Simulation summary

r2SCAN+rVV10 run on silicon dangling bond back-bonded to three nitrogen atoms near the interface of Si3N4 with the (1-100) surface of GaN, 4.5 Å into the amorphous Si3N4 from interface 1, total charge 0, reaction: Si• + H2 → Si-H + H (remark: one path at one site in one model; the released atom ends up bonded, not free; not checked against measurements) finished: formation energy of the initial state from the neutral dangling bond and gas-phase H2 = 0.42 eV, transition-state energy, ETS, with the bare neutral dangling bond and H2 in the gas phase as the energy zero = 0.86 eV
rev-vdW-DF2 run on BH2 adsorbate on Mo(321) precovered with acetylacetonate (acac) at an areal density of 1.8 nm⁻², 1.67 nm² cell, acac: acetylacetonate (remark: the layer has a lower arrangement that the search missed) finished: shortest B–Mo bond length between adsorbate and surface = 2.28 Å, shortest H–Mo bond length between adsorbate and surface = 1.93 Å, B–H bond distance in the adsorbate = 1.30 Å